DFT results

SiHCl(CH3)2···Al(CH3)2Cl product complex formed by gas-phase ligand exchange between SiHCl2CH3 and Al(CH3)3, singlet by ωB97X-D3(BJ) => d(Si–Cl) for the bond broken by the reaction 3.77 Å, Si–Cl Mayer BO (bond cleaved in the reaction) 0.00, d(Al–C) for the bond broken by the reaction 3.92 Å, Al–C Mayer BO (bond cleaved in the reaction) 0.00, r(Si–C) for the bond made in the reaction 1.85 Å, Mayer bond order of the Si–C bond formed in the reaction 1.17
protonolysis reaction SiCl(NH2)3(g) + NH3(g) → Si(NH2)4(g) + HCl(g) by ωB97X-D3(BJ) => first reactant's reacting Si–Cl bond length 2.07 Å, Mayer bond order of the first reactant's reacting silicon–chlorine bond 1.10, q(Si) (Hirshfeld, reactant 1) 0.44 e, length of the hydrogen–nitrogen bond that reacts in the second reactant 1.01 Å, Mayer bond index for the H-N bond that reacts in the second reactant 1.00
ruthenium (#194), defect pair of silicon and off-center chlorine, each replacing one ruthenium atom,, 96-site supercell by DFT-r2SCAN => Si–Cl distance in the lowest-energy configuration found 3.16 Å
gas-phase addition WO2Cl2 + SiCl(CH3)3 → WO(Si(CH3)3(O))Cl3 by ωB97X-D3(BJ) => r(Si···Cl) in the product (cleaved bond) 4.91 Å, Mayer bond order of the broken Si-Cl bond in the product 0.00, W–Cl internuclear separation for the product's new bond 2.30 Å, W-Cl Mayer BO (bond formed, product) 1.09, Si–O internuclear separation for the product's new bond 1.70 Å, Si-O Mayer BO (bond formed, product) 0.88